Calculated properties

rev-vdW-DF2//r2SCAN+rVV10 gives the reaction SnH4(g) → SnH3* + H* (dissociative adsorption) at neighbouring atoms of two dimers in one row (bare Ge and bare Ge) on clean Si(001)-(2×1) (2.36 nm² cell) (remark: r2SCAN+rVV10 missed its lab check on barriers; a barrierless path may exist; a state with two lone dangling bonds may have a lower, spin-polarized form) an energy barrier measured from the adsorbed state of 0.19 eV, a ΔE‡ measured from the infinitely separated reactants of -0.30 eV and a reverse activation energy of 1.10 eV.
CCSD(T)//ωB97X-D3(BJ) predicts that the gas-phase ion-pair formation e⁻ + Mo(CO)(CNMe) → Mo(CO)⁺ + CNMe⁻ (as loosely held pieces) + e⁻ (CNMe: methyl isocyanide) (remark: not checked against measurements; some of this molecule's thresholds have a large triples correction; a ground state's spin is unsure) has a thermochemical threshold E$_{th}$(0 K) of 8.24 eV.
LAK + Boltzmann transport with a constant mean free path predicts that Pt$_2$ScSi in Cmcm, orthorhombic (r2SCAN structure, axes a < c < b) (remark: the same calculation in r2SCAN missed its lab check; a component's sign depends on the scattering that is assumed; so anisotropic that a polycrystal's value can lie far from the mean) has a low-field ordinary Hall constant at 295 K for a field applied along the a direction (positive if hole-like) of -4.03 ×10⁻¹⁰ m³/C, a low-field ordinary Hall constant at 295 K for a field applied along the b direction (positive if hole-like) of 2.79 ×10⁻¹⁰ m³/C, a low-field ordinary R$_H$ (295 K, H ∥ c) of 3.10 ×10⁻¹⁰ m³/C and an ordinary ⟨R$_H$⟩ (295 K, B → 0, orientation average) of 0.618 ×10⁻¹⁰ m³/C.
B2GP-PLYP-D3(BJ)//ωB97X-D3(BJ) gives F atom loss from gaseous RhOF$_2$ to form RhOF (remark: not checked against measurements) an energy required to break the bond at T = 0 K of 3.50 eV.